Pb3HfZr2O9 (Cmmm) by PBEsol → density ρ 8.828 g cm⁻³, mean distance to the closest neighbouring atom 2.181 Å, a 5.839 Å, lattice constant b 17.64 Å, lattice parameter c 4.114 Å, average nearest-neighbor distance at the 6-coordinate Zr site 2.073 Å
ordered Hf0.5Zr0.5Se2 (Pmmn) by PBE → density ρ 6.731 g cm⁻³, mean distance to the closest neighbouring atom 2.685 Å, a 4.629 Å, lattice constant b 4.630 Å, lattice parameter c 13.48 Å, average nearest-neighbor distance at the 2-coordinate Se site 2.685 Å
ordered Li0.5K0.5Br (P4/mmm) by PBE → density ρ 3.114 g cm⁻³, mean distance to the closest neighbouring atom 3.272 Å, a 3.779 Å, lattice parameter c 23.06 Å, K-site bond distance averaged over the first neighbor shell 3.561 Å
ordered Ga0.5Al0.5Sb (P-4m2) by PBEsol → density ρ 4.876 g cm⁻³, mean distance to the closest neighbouring atom 2.657 Å, a 4.345 Å, lattice parameter c 6.138 Å, average nearest-neighbor distance at the 4-coordinate Sb site 2.660 Å
Cd2PbSe3 (I-4m2) by PBEsol → density ρ 5.874 g cm⁻³, mean distance to the closest neighbouring atom 2.696 Å, a 4.421 Å, lattice parameter c 19.35 Å, average nearest-neighbor distance at the 4-coordinate Pb site 2.921 Å
TaSe2 (R-3m) by PBE+D3(BJ) → density ρ 8.731 g cm⁻³, mean distance to the closest neighbouring atom 2.596 Å, a 3.432 Å, lattice parameter c 18.96 Å, average nearest-neighbor distance at the 3-coordinate Se site 2.596 Å [experimental value: density 8.593 g/cm³ (CdCl2 type, powder, X-ray density), a = 3.428, c = 19.1 Å (3R, phase reported at Ta excess x 0.03-0.25)]
SiS2 (P6_3/mmc) by PBE → density ρ 1.302 g cm⁻³, mean distance to the closest neighbouring atom 2.121 Å, a 6.933 Å, lattice parameter c 11.30 Å, average nearest-neighbor distance at the 2-coordinate S site 2.122 Å [experimental value: SiS2 (Ibam): density 2020 kg/m³, or 2.02 g/cm³ (298 K)]
ordered CdS0.5Se0.5 (R3m), R3m ordering, 12% unlike pairs by PBE → density ρ 4.995 g cm⁻³, mean distance to the closest neighbouring atom 2.611 Å, a 4.288 Å, lattice parameter c 84.13 Å